Computed values

crystal, symmetry, case, method, remark, result, measured
FeCuGe4, Fmmm, "Mo substituting for Fe, 1 in 4", SevenNet-l3i5 (machine-learned potential), -, substitution energy -0.1 eV, -
Al4NP2As, "Pmm2, #25", "neutral P vacancy defect (site 1 of 2), calculated in a cell of 32 atoms", r2SCAN meta-GGA, -, net μ_spin per cell 0.997 Bohr magnetons; largest atomic spin magnetic moment 0.070 Bohr magnetons, -
hcp Al, -, "(10-11) face, d_slab = 6.5 Å", r2SCAN meta-GGA, -, surface energy 0.9 J/m2, Al (Fm-3m): mean surface energy = 0.98 J/m²
Fe4CoSb4, I4/m, -, SevenNet-l3i5 (machine-learned potential), -, compression modulus 72 GPa, -
intermetallic WPd3, -, "(100) film, approximately 9 Å in thickness, {0001}-oriented with respect to the parent hexagonal axes", HSE06 hybrid DFT, -, electron work function 5.1 eV, -
strontium indium niobium oxide Sr2InNbO6, "P2_1/c, #14", "(010) face, d_slab = 5.8 Å", HISS, -, EA 1.5 eV, -
barium strontium nickel oxide BaSr3Ni2O8, "Amm2, #38", -, DFT (PBEsol), -, density ρ 5.914 g/cm³; average nearest-neighbor distance ⟨d_NN⟩ 2.088 Å; a-axis lattice constant 5.406 Å; b 5.405 Å; lattice parameter c 12.41 Å; average bond length from Ba to its 9 closest atoms 2.672 Å, -
intermetallic NbRh3, "Pm-3m, #221", "(311) face, d_slab = 5.8 Å", r2SCAN+rVV10, -, surface energy 3.3 J/m2, -
Mg6S5Se, "R3, #146", -, r2SCAN meta-GGA, -, electron band mass 0.27 mₑ, -
magnesium cadmium zinc telluride MgCdZn3Te5, -, "(010) film, thickness ≈ 9 Å, indices referred to the ordered cell, S substituted for the outermost Te", optPBE-vdW, -, E_vac − E_VBM 5.6 eV, -
cubic FeHfF6, -, "In incorporated on the Hf sublattice, on 1 of 4 sublattice sites", MS-PBEl, doubtful: it includes the strain energy of another functional's geometry, substitution energy 4.4 eV, -
lanthanum zinc gallium germanide LaZn2GaGe, "Cmme, #67", -, HSEsol, -, DOS near E_F (about ±0.4 eV) 0.170 states/eV per atom, -
intermetallic Ni5Au, "Cmmm, #65", -, AM05, -, DOS near E_F (about ±0.4 eV) 1.551 states/eV per atom; spin polarization near the Fermi level -60.12 %; largest atomic spin magnetic moment 0.567 Bohr magnetons, -
L10 TiAl, -, "Mn incorporated on the Al sublattice, on 1 of 16 sublattice sites", r2SCAN meta-GGA, -, substitution energy 1.2 eV, -
intermetallic Pd7Au6Sn3, "P4/mmm, #123", "neutral Sn-on-Au antisite defect (site 3 of 3), 32-atom supercell, elemental reference states", r2SCAN+SOC, doubtful: it includes the strain energy of another functional's geometry, formation energy E_f 0.2 eV, -
Zr4Co7Ge6, Im-3m, "Fe substituting for Ge, 1 in 12", r2SCAN meta-GGA, -, DOS near E_F (about ±0.4 eV) 0.484 states/eV per atom; spin polarization near the Fermi level 21.85 %; net μ_spin per cell 16.02 Bohr magnetons; largest atomic spin magnetic moment 3.077 Bohr magnetons, -
intermetallic Fe4PtNi, "Pmmm, #47", -, HSE12s, -, calculated E_gap 0.0 eV, -
YAuBi2, -, "(101) film, about 8 Å thick ({112} on the underlying tetragonal axes), with Sn for the outermost Bi", HSE06 hybrid DFT, -, calculated E_gap 0.0 eV, -
intermetallic YScIr, "P-62m, #189", "(10-10) face, d_slab = 18.3 Å", HSE06 hybrid DFT, -, DOS near E_F (about ±0.2 eV) 0.850 states/eV per atom, -
intermetallic Mg6ZnIn2, "P-62m, #189", -, DFT (PBEsol), -, DOS near E_F (about ±0.4 eV) 0.393 states/eV per atom, -
cobalt aluminum silicide Co2AlSi2, "P-3m1, #164", -, BLYP, -, DOS near E_F (about ±0.4 eV) 0.327 states/eV per atom, -
intermetallic Ca3Pd2Au, -, "(110) film, ≈7-Å-thick layer", TM, -, electron work function 3.2 eV, -
intermetallic Y2ScCu3, "P4/mmm, #123", -, r2SCAN meta-GGA, -, DOS near E_F (about ±0.2 eV) 0.588 states/eV per atom, -
nickel niobium phosphide NiNbP2, "P6_3/mmc, #194", "(10-10) face, d_slab = 11.6 Å", r2SCAN meta-GGA, -, electron work function 5.0 eV, -